Computed values

When an O atom (bonded to 2 In and 1 Ga; 2.89 Å from the defect) at an O vacancy holding one H (charge +1; as H on metal; the missing O was bonded to 2 In and 1 Ga; nearest metals In at 2.0 Å, Ga at 2.0 Å, In at 2.1 Å, Ga at 3.0 Å and In at 3.5 Å) in a-InGaZnO<sub>4</sub> (low density, 5.24 g/cc) is calculated with LAK on r2SCAN geometries (remark: such values missed their lab check; a learned potential made the glass), the quadrupole coupling C_Q of ¹⁷O is 4.49 MHz.
We ran r2SCAN with semicore states on an O atom (bonded to 1 In and 2 Ga at 1.82 to 2.11 Å) in amorphous InGaO_x (In/Ga = 1/1) (defect-free, quenched sample 1) (remark: such values missed their lab check; a learned potential made the glass) and found that its quadrupole coupling C_Q of ¹⁷O is 6.31 MHz.
When an O atom (bonded to 2 In and 2 Zn; 3.50 Å from the defect) at interstitial H (charge -1; as a hydroxyl; nearest metals Zn at 2.2 Å, Zn at 2.3 Å, In at 2.5 Å, In at 2.6 Å and In at 2.6 Å) in amorphous InZnO_x (In/Zn = 1/3) is calculated with r2SCAN (remark: such values missed their lab check; a learned potential made the glass; it may ionize in a larger cell; metals trap two of the electrons, and in HSE06 such forms are almost never as stable as charge +1; includes a lasting rearrangement of the glass), the quadrupole coupling C_Q of ¹⁷O is -2.09 MHz and the field-gradient asymmetry η is 0.84.
When an O atom (bonded to 3 In and 1 Zn; 3.57 Å from the defect) at interstitial H (charge -1; as H on metal; nearest metals Ga at 1.6 Å, In at 1.9 Å, Ga at 2.7 Å, Zn at 3.1 Å and Ga at 3.2 Å) in a-InGaZnO (In:Ga:Zn = 2:2:1) is calculated with r2SCAN (remark: such values missed their lab check; a learned potential made the glass; usually not the lowest form at this charge; the sign means little, as η is near 1), the quadrupole coupling C_Q of ¹⁷O is 2.76 MHz and the field-gradient asymmetry η is 0.93.
When an O atom (bonded to 1 In and 2 Ga; 3.93 Å from the defect) at an O vacancy holding one H (charge +1; as H on metal; the missing O was bonded to 3 In and 1 Zn; nearest metals In at 1.9 Å, In at 2.2 Å, In at 2.3 Å, Ga at 3.5 Å and Zn at 3.5 Å) in a-InGaZnO (In:Ga:Zn = 2:1:1) is calculated with HSE06 on r2SCAN geometries (remark: such values missed their lab check; a learned potential made the glass; includes a lasting rearrangement of the glass), the quadrupole coupling C_Q of ¹⁷O is 5.93 MHz.
We ran r2SCAN on an O atom (bonded to 3 In and 1 Ga; 2.71 Å from the defect) at interstitial H (charge -1; as H on metal; nearest metals In at 1.9 Å, In at 2.0 Å, In at 2.4 Å, Ga at 2.7 Å and Ga at 3.2 Å) in amorphous InGaO_x (In/Ga = 2/1) (remark: such values missed their lab check; a learned potential made the glass; usually not the lowest form at this charge) and found that its quadrupole coupling C_Q of ¹⁷O is -3.28 MHz and its field-gradient asymmetry η is 0.28.
When an O atom (of a hydroxyl; neighbours Zn at 1.95 Å (which has 4 O), Zn at 2.03 Å (4 O), In at 2.18 Å (5 O); H at 0.969 Å; 0.97 Å from the defect) at interstitial H (charge -1; as a hydroxyl; nearest metals Zn at 2.3 Å, Zn at 2.5 Å, In at 2.5 Å, In at 2.8 Å and Ga at 3.0 Å) in amorphous In-Ga-Zn oxide (In:Ga:Zn = 3:1:1) is calculated with HSE06 on r2SCAN geometries (remark: such values missed their lab check; a learned potential made the glass; metals trap two of the electrons, and in HSE06 such forms are almost never as stable as charge +1; includes a lasting rearrangement of the glass), the quadrupole coupling C_Q of ¹⁷O is -6.21 MHz and the field-gradient asymmetry η is 0.19.
When an O atom (bonded to 2 In and 2 Zn at 1.86 to 2.17 Å) in a-InGaZnO (In:Ga:Zn = 1:1:2) (defect-free, quenched sample 4) is calculated with r2SCAN (remark: such values missed their lab check; a learned potential made the glass), the quadrupole coupling C_Q of ¹⁷O is 1.84 MHz and the field-gradient asymmetry η is 0.51.